{"compound": "GaMo3N5", "space_group": "P1", "method": "DFT-r2SCAN", "maximum local magnetic moment [μB]": 0.26, "saturation magnetisation μ_0M_s [T]": 0.00, "abs(P(EF)) [%]": 12}
{"compound": "MgB2O4", "space_group": "C2/c", "method": "DFT-r2SCAN", "elastic shear modulus [GPa]": 67, "modulus of elasticity [GPa]": 172}
{"compound": "ZrNbO4", "space_group": "C2/m", "method": "DFT-r2SCAN", "volume per atom [Å³ per atom]": 11.9}
{"compound": "Ta3BC2", "space_group": "Cmcm", "method": "r²SCAN, at 300 K with vibrations", "equilibrium volume at 300 K (r2SCAN + phonons) [Å³ per atom]": 11.31}
{"compound": "Ti4MoNi3", "space_group": "Cmmm", "method": "DFT-r2SCAN", "E_f [eV/atom]": -0.31}
{"compound": "La2ScN3", "space_group": "Cm", "method": "DFT-r2SCAN", "theoretical density [g/cm3]": 6.19, "E_compound − E_competing phases [meV/atom]": 70, "E_coh [eV/atom]": 6.05}
{"compound": "K2CaY2Te5", "space_group": "R3m", "method": "DFT-HSE06", "calculated minimum direct energy gap [eV]": 1.77, "bandgap calculated with spin–orbit coupling (SOC) [eV]": 1.05}
{"compound": "FeP3N6", "space_group": "Fdd2", "method": "r²SCAN+rVV10", "theoretical density [g/cm3]": 3.50, "E_compound − E_competing phases [meV/atom]": -35, "E_coh [eV/atom]": 4.88}
{"compound": "NiBTe3", "space_group": "P-3", "method": "r²SCAN+rVV10", "theoretical density [g/cm3]": 6.69, "E_compound − E_competing phases [meV/atom]": 114, "E_coh [eV/atom]": 3.78, "D(EF) [per eV per atom]": 0.37}
{"compound": "Au4PCl", "space_group": "P3", "method": "r²SCAN+rVV10", "E_f [eV/atom]": -0.14}
{"compound": "AgMnSbO4F2", "space_group": "P21/c", "method": "r²SCAN+U", "net spin moment [μB per atom]": 0.00}
{"compound": "In2SiTe5", "space_group": "Imm2", "method": "r²SCAN+rVV10", "volume per atom [Å³ per atom]": 34.2}
{"compound": "SnIrTeSe6", "space_group": "P312", "method": "r²SCAN+rVV10", "volume per atom [Å³ per atom]": 24.5}
{"compound": "YThCrCoSi4(1 0 2) surface", "space_group": "Pmmn", "method": "DFT-r2SCAN", "surface energy σ [J m-2]": 1.69}
{"compound": "CaAgSb", "space_group": "Pnma", "method": "r²SCAN+rVV10", "incompressibility [GPa]": 59}
{"compound": "NiAl3SiN5", "space_group": "P-42m", "method": "DFT-r2SCAN", "theoretical density [g/cm3]": 3.94, "E_compound − E_competing phases [meV/atom]": 50, "E_coh [eV/atom]": 5.63}